First-principles data

bare Ru(0001), reaction Hf(NMe2)4 → Hf(NMe2)3* + NMe2* (Hf(NMe2)4 = tetrakis(dimethylamido)hafnium) at a full inhibitor layer of 3-hexyne (bound by hexyne → C6H9* + ½ H2; 3.2 per nm²), less one molecule per cell,, 1.57 nm² cell, gas at 10 Pa by transition-state theory on r2SCAN+rVV10 (remark: not checked against measurements; from a constrained structure, not a true saddle; the final products' energy is unknown; with estimated vibrations) => log10 of the net rate per site in s⁻¹ at 150 °C, ignoring competing reactions -21.1, log10 of the net rate per site in s⁻¹ at 250 °C, ignoring competing reactions -18.4, log10 of the net rate per site in s⁻¹ at 350 °C, ignoring competing reactions -16.5